DFT results

MgZnO2 (magnesium zinc oxide) [P3m1], N_O defect (next to 1 Mg and 3 Zn), biaxial ε∥ = +2.4% on (0001), 16.7% N by PBEsol+U → net spin moment of the cell 1 μB, largest spin moment on one atom 0.514 μB
VTaC2 (vanadium tantalum carbide) [P4/mmm], (110)-oriented surface, thickness t = 6.5 Å by r2SCAN+SOC → work function 3.7 eV
ScCdInO4 (scandium cadmium indium oxide) [R3m], (11-20)-oriented surface, thickness t = 6.8 Å by PBE0 → theoretical smallest direct gap 3.936 eV
Ti4AlSi3 (titanium aluminum silicide) [Pm] by DFT-r2SCAN → lattice constant a 5.062 Å, lattice constant b 3.657 Å, lattice constant c 6.600 Å, β of the conventional cell 90.14 °
α-Sr2VO4 [I4/mmm], (001) surface, 12.8 Å film by DFT-PBE → surface energy 0.6 J/m2
VNbO4 (vanadium niobium oxide) [I4_1md] by DFT-PBEsol → volume 11 Å³/atom
wurtzite BP by PBE0 → theoretical band gap 2.5 eV [experimental value: BP (adamantine, F-43m): band gap 2.0 eV (300 K)]
SnHfO3 (tin hafnium oxide) [R-3], two-dimensional structure, 1L by LAK → ionization potential 5.8 eV
CsRbF2 (cesium rubidium fluoride) [R-3m], (11-20)-oriented surface, thickness t = 8.4 Å by DFT-PBE → electron affinity 0.9 eV
TiPdSi2 (titanium palladium silicide) [P2_1/m], (010)-oriented surface, thickness t = 5.3 Å by DFT-PBE → surface energy 1.4 J/m2
dhcp Co, (10-10)-oriented surface, thickness t = 4.3 Å by MEAM (force field) → surface energy 2.0 J/m2 [experimental value: Co (Fm-3m): mean surface energy 1.95 J/m² (solid-vapour, near melting point)]
Ru [Fm-3m], (111) surface, 15.2 Å film by DFT-PBEsol → density of states within about 0.2 eV of the Fermi level 1.218 states/eV per atom